clean Si(001)-2×1 at an in-plane strain of −1.5%, reaction SiH4(g) → SiH3* + H* (dissociative adsorption) at the two atoms of one dimer (bare Si and bare Si), 2.29 nm² surface cell by transition-state theory on RPBE//r²SCAN+rVV10 (remark: r2SCAN+rVV10 missed its lab check on barriers) => lg(r/s⁻¹) per free surface site, gas → TS, 1 Torr, 400 °C -0.1, lg(r/s⁻¹) per free surface site, gas → TS, 1 Torr, 600 °C 0.6, lg(r/s⁻¹) per free surface site, gas → TS, 1 Torr, 800 °C 1.1, lg(r/s⁻¹) per free surface site, gas → TS, 1 Torr, 1000 °C 1.5
α-cristobalite SiO₂(101) with 4.9 Q3 silanols per nm², etch step (*O)3SiF + HCl(g) → (*O)2SiClF + *OH (HCl breaking the Si-O back bond), 1.63 nm² surface cell by transition-state theory on rev-vdW-DF2//r²SCAN+rVV10 (remark: r2SCAN+rVV10 missed its lab check on barriers) => log10 of the pseudo-first-order rate constant in s⁻¹ per free site, from the gas at 1 Torr and 25 °C -17.5, log10 of the pseudo-first-order rate constant in s⁻¹ per free site, from the gas at 1 Torr and 250 °C -9.1, log10 of the pseudo-first-order rate constant in s⁻¹ per free site, from the gas at 1 Torr and 600 °C -4.5, log10 of the rate constant (s⁻¹) from the adsorbed state at 25 °C -14.8, log10 of the rate constant (s⁻¹) from the adsorbed state at 250 °C -3.4, log10 of the rate constant (s⁻¹) from the adsorbed state at 600 °C 2.7
H-covered Si(001)-2×1, reaction AsH3(g) + H* → AsH2* + H2(g) (exchange with a surface group; the two bonds swap partners) at a surface Ge atom next to Ge, 2.36 nm² surface cell by transition-state theory on ωB97M-V//r²SCAN+rVV10 (remark: not checked against measurements) => lg(r/s⁻¹) per free surface site, gas → TS, 1 Torr, 400 °C -13.0, lg(r/s⁻¹) per free surface site, gas → TS, 1 Torr, 600 °C -9.2, lg(r/s⁻¹) per free surface site, gas → TS, 1 Torr, 800 °C -6.8, lg(r/s⁻¹) per free surface site, gas → TS, 1 Torr, 1000 °C -5.1, log10 of the rate constant in s⁻¹ from the adsorbed state at 400 °C -5.1